LDA gives CuGe3Te4 (Cmmm) (-0.8% uniaxial strain along [001]) an electronic density of states near the Fermi level (within about 0.2 eV) of 0.370 states/eV per atom, a total energy per atom referenced to zero strain of 0.432 meV/atom and a stress along the uniaxial loading direction (positive for tension) of -0.672 GPa.